First-principles data

monoclinic NaSbP2S6 (space group P21, no. 4) by DFT-r2SCAN -> 44 component of the elastic stiffness tensor in Voigt notation 14.1 GPa, 55 component of the elastic stiffness tensor in Voigt notation 11.6 GPa, 66 component of the elastic stiffness tensor in Voigt notation 11.0 GPa, 15 component of the elastic stiffness tensor in Voigt notation 2.2 GPa, 25 component of the elastic stiffness tensor in Voigt notation 0.4 GPa, 35 component of the elastic stiffness tensor in Voigt notation 2.5 GPa
cubic Mg3ZnSe4 (space group P-43m, no. 215) by r2SCAN+rVV10 and r2SCAN -> 11 component of the elastic stiffness tensor in Voigt notation 69.3 GPa, 12 component of the elastic stiffness tensor in Voigt notation 47.2 GPa, 44 component of the elastic stiffness tensor in Voigt notation 27.8 GPa
cubic Cd3ZnSe4 (space group P-43m, no. 215) by r2SCAN+rVV10 and r2SCAN -> 11 component of the elastic stiffness tensor in Voigt notation 70.4 GPa, 12 component of the elastic stiffness tensor in Voigt notation 50.7 GPa, 44 component of the elastic stiffness tensor in Voigt notation 24.9 GPa
tetragonal Nb2RuPtSn2 (space group I-42d, no. 122) by DFT-r2SCAN -> 11 component of the elastic stiffness tensor in Voigt notation 260 GPa, 12 component of the elastic stiffness tensor in Voigt notation 129 GPa, 13 component of the elastic stiffness tensor in Voigt notation 129 GPa, 33 component of the elastic stiffness tensor in Voigt notation 262 GPa, 44 component of the elastic stiffness tensor in Voigt notation 73.4 GPa, 66 component of the elastic stiffness tensor in Voigt notation 71.2 GPa
aeschynite-type YCrWO6 by r2SCAN+U and HSE06 -> 44 component of the elastic stiffness tensor in Voigt notation 96.7 GPa, 55 component of the elastic stiffness tensor in Voigt notation 74.6 GPa, 66 component of the elastic stiffness tensor in Voigt notation 115 GPa
orthorhombic CuHg2AlTe4 (space group Pmn21, no. 31) by r2SCAN+rVV10 and r2SCAN -> 44 component of the elastic stiffness tensor in Voigt notation 15.3 GPa, 55 component of the elastic stiffness tensor in Voigt notation 15.0 GPa, 66 component of the elastic stiffness tensor in Voigt notation 16.6 GPa
tetragonal MgHg3Te4 (space group I-42m, no. 121) by r2SCAN+rVV10 and r2SCAN -> 11 component of the elastic stiffness tensor in Voigt notation 51.7 GPa, 12 component of the elastic stiffness tensor in Voigt notation 37.2 GPa, 13 component of the elastic stiffness tensor in Voigt notation 37.0 GPa, 33 component of the elastic stiffness tensor in Voigt notation 51.9 GPa, 44 component of the elastic stiffness tensor in Voigt notation 19.0 GPa, 66 component of the elastic stiffness tensor in Voigt notation 19.1 GPa
tetragonal Zr2RuPtSb2 (space group I-42d, no. 122) by DFT-r2SCAN -> 11 component of the elastic stiffness tensor in Voigt notation 236 GPa, 12 component of the elastic stiffness tensor in Voigt notation 107 GPa, 13 component of the elastic stiffness tensor in Voigt notation 106 GPa, 33 component of the elastic stiffness tensor in Voigt notation 239 GPa, 44 component of the elastic stiffness tensor in Voigt notation 70.8 GPa, 66 component of the elastic stiffness tensor in Voigt notation 69.6 GPa
monoclinic ZnBeTe2 (space group Cm, no. 8) by r2SCAN+rVV10 and r2SCAN -> 11 component of the elastic stiffness tensor in Voigt notation 111 GPa, 12 component of the elastic stiffness tensor in Voigt notation 25.1 GPa, 13 component of the elastic stiffness tensor in Voigt notation 33.1 GPa, 22 component of the elastic stiffness tensor in Voigt notation 104 GPa, 23 component of the elastic stiffness tensor in Voigt notation 38.5 GPa, 33 component of the elastic stiffness tensor in Voigt notation 100 GPa
gillespite II (BaFeSi4O10) by r2SCAN+U and HSE06 -> 11 component of the elastic stiffness tensor in Voigt notation 106 GPa, 12 component of the elastic stiffness tensor in Voigt notation 22.6 GPa, 13 component of the elastic stiffness tensor in Voigt notation 26.3 GPa, 22 component of the elastic stiffness tensor in Voigt notation 160 GPa, 23 component of the elastic stiffness tensor in Voigt notation 42.5 GPa, 33 component of the elastic stiffness tensor in Voigt notation 81.7 GPa
monoclinic Cu2MgSiSe3S (space group Cm, no. 8) by DFT-r2SCAN -> 11 component of the elastic stiffness tensor in Voigt notation 116 GPa, 12 component of the elastic stiffness tensor in Voigt notation 41.7 GPa, 13 component of the elastic stiffness tensor in Voigt notation 58.3 GPa, 22 component of the elastic stiffness tensor in Voigt notation 116 GPa, 23 component of the elastic stiffness tensor in Voigt notation 56.0 GPa, 33 component of the elastic stiffness tensor in Voigt notation 87.2 GPa
monoclinic GaAl3N4 (space group Pm, no. 6) by DFT-r2SCAN -> 44 component of the elastic stiffness tensor in Voigt notation 129 GPa, 55 component of the elastic stiffness tensor in Voigt notation 114 GPa, 66 component of the elastic stiffness tensor in Voigt notation 114 GPa, 15 component of the elastic stiffness tensor in Voigt notation 0.0 GPa, 25 component of the elastic stiffness tensor in Voigt notation -1.2 GPa, 35 component of the elastic stiffness tensor in Voigt notation 0.7 GPa